Computed values

Formula; Symmetry; Functional; Unit-cell edge length a [Å]; c [Å]; Density [g/cm^3]; Average nearest-neighbour interatomic distance [Å]; avg. distance from Si to its 4 NNs [Å]
GeSi₂N₄; R3m; DFT-PBE; 5.620; 13.84; 4.864; 1.859; 1.876